At the r²SCAN level, an O atom (neighbours Zn at 2.03 Å (which has 4 O), In at 2.14 Å (5 O), In at 2.15 Å (6 O), In at 2.26 Å (4 O); 3.28 Å from the defect) at an O vacancy holding one H (charge 0; as H on metal; the missing O was bonded to 2 In, 1 Ga and 1 Zn; nearest metals In at 1.7 Å, Zn at 1.9 Å, Ga at 2.5 Å, In at 2.7 Å and Zn at 3.9 Å) in amorphous 1:2:1 indium-gallium-zinc oxide (remark: not checked against measurements; a learned potential made the glass; this form is never the stable one in HSE06) shows a ¹⁷O a_iso of -55.9 MHz, a principal value of A(¹⁷O) with the smallest magnitude of -45.8 MHz, an intermediate-magnitude ¹⁷O A-tensor principal component of -46.0 MHz and a largest-magnitude principal component of the oxygen-17 hyperfine interaction of -76.0 MHz.
According to LAK on r2SCAN geometries, an O atom (neighbours Ga at 1.83 Å (which has 4 O), Ga at 1.86 Å (4 O); H at 2.22 Å; 2.22 Å from the defect) at interstitial H (charge 0; as H on metal; nearest metals Zn at 1.7 Å, Ga at 2.1 Å, Ga at 2.6 Å, Ga at 2.7 Å and Ga at 3.1 Å) in amorphous 1:4:1 indium-gallium-zinc oxide (remark: a learned potential made the glass; this form is never the stable one in HSE06) has a ¹⁷O a_iso of -36.9 MHz, a principal value of A(¹⁷O) with the smallest magnitude of -21.5 MHz, an intermediate-magnitude ¹⁷O A-tensor principal component of -21.9 MHz and a largest-magnitude principal component of the oxygen-17 hyperfine interaction of -67.4 MHz.
At the r²SCAN level, an O atom (neighbours Ga at 1.81 Å (which has 3 O), Ga at 1.86 Å (5 O), Zn at 2.00 Å (4 O); 3.15 Å from the defect) at an O vacancy (charge +1; the missing O was bonded to 2 Ga and 1 Zn; nearest metals Ga at 1.6 Å, Ga at 1.8 Å, Zn at 2.5 Å, Ga at 3.4 Å and Zn at 3.5 Å) in amorphous 1:3:6 indium-gallium-zinc oxide (remark: not checked against measurements; a learned potential made the glass; this form is never the stable one in HSE06) shows a ¹⁷O a_iso of -16.0 MHz, a principal value of A(¹⁷O) with the smallest magnitude of -3.2 MHz, an intermediate-magnitude ¹⁷O A-tensor principal component of -3.3 MHz and a largest-magnitude principal component of the oxygen-17 hyperfine interaction of -41.4 MHz.
At the HSE06 on r2SCAN geometries level, an O atom (neighbours Ga at 1.87 Å (which has 4 O), Ga at 1.88 Å (3 O), In at 2.12 Å (5 O); 3.14 Å from the defect) at an O vacancy holding one H (charge 0; as H on metal; the missing O was bonded to 1 Ga and 2 Zn; nearest metals Ga at 1.8 Å, Zn at 1.9 Å, Zn at 2.1 Å, Zn at 2.8 Å and Zn at 3.8 Å) in low-density amorphous InGaZnO4 (5.24 g/cm³) (remark: not checked against measurements; a learned potential made the glass; it may ionize in a larger cell; this form is never the stable one in HSE06) shows a ¹⁷O a_iso of -43.7 MHz, a principal value of A(¹⁷O) with the smallest magnitude of -38.7 MHz, an intermediate-magnitude ¹⁷O A-tensor principal component of -39.0 MHz and a largest-magnitude principal component of the oxygen-17 hyperfine interaction of -53.5 MHz.
According to LAK on r2SCAN geometries, an O atom (neighbours In at 2.06 Å (which has 6 O), In at 2.07 Å (4 O), In at 2.21 Å (6 O); 3.05 Å from the defect) at an O vacancy holding one H (charge 0; as H on metal; the missing O was bonded to 2 In, 1 Ga and 1 Zn; nearest metals Ga at 1.9 Å, In at 2.4 Å, Zn at 2.5 Å, In at 2.6 Å and In at 3.6 Å) in amorphous 3:2:1 indium-gallium-zinc oxide (remark: not checked against measurements; a learned potential made the glass; it may ionize in a larger cell; this form is never the stable one in HSE06) has a ¹⁷O a_iso of -48.2 MHz, a principal value of A(¹⁷O) with the smallest magnitude of -33.8 MHz, an intermediate-magnitude ¹⁷O A-tensor principal component of -34.4 MHz and a largest-magnitude principal component of the oxygen-17 hyperfine interaction of -76.5 MHz.
At the r²SCAN level, an O atom (neighbours Ga at 1.84 Å (which has 4 O), Ga at 1.87 Å (4 O), Ga at 2.22 Å (5 O); 2.76 Å from the defect) at an O vacancy holding one H (charge 0; as H on metal; the missing O was bonded to 3 Ga; nearest metals Ga at 1.8 Å, Ga at 2.0 Å, Ga at 2.1 Å, Ga at 3.2 Å and Ga at 3.4 Å) in non-crystalline Ga2O3 (remark: not checked against measurements; a learned potential made the glass; this form is never the stable one in HSE06) shows a ¹⁷O a_iso of -33.7 MHz, a principal value of A(¹⁷O) with the smallest magnitude of -27.9 MHz, an intermediate-magnitude ¹⁷O A-tensor principal component of -27.9 MHz and a largest-magnitude principal component of the oxygen-17 hyperfine interaction of -45.3 MHz.
At the r²SCAN level, an O atom (neighbours Ga at 1.85 Å (which has 3 O), Ga at 1.97 Å (6 O), Zn at 2.02 Å (4 O), Zn at 2.12 Å (4 O); 3.33 Å from the defect) at an O vacancy holding one H (charge 0; as H on metal; the missing O was bonded to 2 Ga and 1 Zn; nearest metals Zn at 1.9 Å, Ga at 2.0 Å, Ga at 2.0 Å, Zn at 2.5 Å and Ga at 3.3 Å) in amorphous GaZnO_x (Ga/Zn = 1/2) (remark: not checked against measurements; a learned potential made the glass; it may ionize in a larger cell; this form is never the stable one in HSE06) shows a ¹⁷O a_iso of -46.1 MHz, a principal value of A(¹⁷O) with the smallest magnitude of -36.7 MHz, an intermediate-magnitude ¹⁷O A-tensor principal component of -37.0 MHz and a largest-magnitude principal component of the oxygen-17 hyperfine interaction of -64.7 MHz.
According to r²SCAN, an O atom (neighbours Zn at 1.93 Å (which has 4 O), In at 2.08 Å (5 O), In at 2.30 Å (6 O); 2.66 Å from the defect) at an O vacancy (charge +1; the missing O was bonded to 3 In; nearest metals In at 2.0 Å, In at 2.0 Å, In at 2.3 Å, Zn at 3.4 Å and Zn at 3.5 Å) in amorphous InZnO_x (In/Zn = 5/1) (remark: not checked against measurements; a learned potential made the glass; it may ionize in a larger cell; this form is never the stable one in HSE06) has a ¹⁷O a_iso of -49.6 MHz, a principal value of A(¹⁷O) with the smallest magnitude of -39.0 MHz, an intermediate-magnitude ¹⁷O A-tensor principal component of -39.6 MHz and a largest-magnitude principal component of the oxygen-17 hyperfine interaction of -70.2 MHz.